Simulation summary

crystal & space group & theory & density [g/cm³] & energy above competing phases [meV/atom] & cohesive energy [eV/atom] \\
\hline
radium calcium bismuth oxide Ra$_2$Ca$_2$Bi$_2$O & I4/mmm & r2SCAN+rVV10 & 7.03 & -8 & 3.96 \\
CaBe2P2 & P-3m1 & r2SCAN+rVV10 & 2.51 & -124 & 4.28 \\